First-principles data

Crystal; Case; Theory; Closest Fe-I distance [Å]; Iron–carbon distance [Å]
gaseous FeI2(CO)⁺; quartet, rearranged, cation of: carbonyldiiodoiron; ωB97X-D3(BJ); 2.478; 2.102